Crystal & Space group & System & Theory & Remark & Result \\
\hline
Cs2 Li1 O4 P1 & Cmc2$_{1}$, no. 36 & neutral Cs vacancy (V$_\text{Cs}$) (7-fold site), supercell of 32 atoms & r²SCAN+rVV10 & - & total spin moment per cell 1 μB; maximum site-projected spin moment 0.102 μB \\
KNaPb2Br6 & R3 & Al substituting for Pb (site 1 of 2), 1 in 6 & LDA & doubtful: the moment doesn't fit the electron count, so bands are partly filled on this k-mesh & total spin moment per cell 0.778 μB; maximum site-projected spin moment 0.413 μB \\
Al2 Ca1 O6 Si1 & Cc, no. 9 & Sn-on-Al substitution (Sn$_\text{Al}$) (6-fold site), 1-in-8 replacement & r²SCAN & - & total spin moment per cell 1 μB; maximum site-projected spin moment 0.222 μB \\
Br1 Cl3 Nb1 & C2/m, no. 12 & neutral Br interstitial (Br$_\text{i}$), supercell of 30 atoms & LDA & - & total spin moment per cell 1 μB; maximum site-projected spin moment 0.335 μB \\
At2 Sn1 & - & Al-on-Sn substitution (Al$_\text{Sn}$) in a sheet, 1-in-12 replacement & GGA-PBEsol & - & total spin moment per cell 1 μB; maximum site-projected spin moment 0.382 μB \\
Ag2 Br6 Na1 Sb1 & R3, no. 146 & neutral Cu at an interstitial site (Cu$_\text{i}$), supercell of 30 atoms & GGA-PBEsol & - & total spin moment per cell 1 μB; maximum site-projected spin moment 0.393 μB \\
ilmenite NiTiO3 & R-3 & Ga substituting for Ti, 1 in 8 & r²SCAN & not the ground state & total spin moment per cell 15 μB; maximum site-projected spin moment 1.638 μB \\
Br1 K5 O2 Pd1 & P4/mmm, no. 123 & Ca-on-K substitution (Ca$_\text{K}$) (10-fold site), 1-in-20 replacement & r²SCAN+rVV10 & doubtful: the moment doesn't fit the electron count, so bands are partly filled on this k-mesh & total spin moment per cell 0.782 μB; maximum site-projected spin moment 0.009 μB \\
GaAlSSe2 & Cc & neutral Al vacancy, 30-atom cell & MS1 & - & total spin moment per cell 1 μB; maximum site-projected spin moment 0.326 μB \\
CaV2O6 & C2/m & Ge substituting for O (site 3 of 3), 1 in 18 & SCAN & - & total spin moment per cell 4 μB \\
B1 Mg3 N3 & P4/mmm, no. 123 & Ge-on-B substitution (Ge$_\text{B}$), 1-in-8 replacement & AM05 & doubtful & total spin moment per cell 0.004 μB; maximum site-projected spin moment 0.004 μB \\
MnS & I-4m2 & Fe substituting for Mn, 1 in 16 & r²SCAN+rVV10 & - & total spin moment per cell 1 μB; maximum site-projected spin moment 4.241 μB \\
Na2H6PtO6 & P-3 & Sr substituting for Na, 25% Sr & r²SCAN+D3(BJ) & - & total spin moment per cell 1 μB; maximum site-projected spin moment 0.610 μB \\
Ga1 Li1 Se4 Zn2 & I$\bar{4}$2m, no. 121 & Ti-on-Ga substitution (Ti$_\text{Ga}$), 1-in-4 replacement & r²SCAN & - & total spin moment per cell 1 μB; maximum site-projected spin moment 0.864 μB \\
MnCu2TeO6 & R3 & neutral Mn-on-Te antisite, 40-atom cell & TASK & doubtful: the moment doesn't fit the electron count, so bands are partly filled on this k-mesh & total spin moment per cell 16.77 μB; maximum site-projected spin moment 3.507 μB \\
Mg1 O6 Zn5 & Pm, no. 6 & Cu-on-Zn substitution (Cu$_\text{Zn}$) (site 3 of 5), 1-in-10 replacement & GGA-PBEsol & - & total spin moment per cell 1 μB; maximum site-projected spin moment 0.554 μB \\